First-principles data

According to transition-state theory on rev-vdW-DF2//r²SCAN+rVV10 (no better than guessing on published processes), the initial uptake of HfCl4 after the inhibitor hexafluoroacetylacetone (enol) (100 Pa; a layer with a one-molecule gap in each cell wherever it stays) on clean tungsten (110) versus OH-terminated amorphous SiO2 (4.1 OH/nm²) (p_precursor = 10 Pa) (remark: this method missed its lab check on sticking probabilities; first steps on ideal surfaces, not a film's selectivity; one patch of a glass that a learned potential made; the slab has a lower form; this approach missed its lab check on selectivity; uptake on W(110) may be too high) has a base-10 logarithm of the uptake rate on W(110) relative to SiO2 at 150 °C of 0.1, a base-10 logarithm of the uptake rate on W(110) relative to SiO2 at 250 °C of 0.4 and a base-10 logarithm of the uptake rate on W(110) relative to SiO2 at 350 °C of 0.7.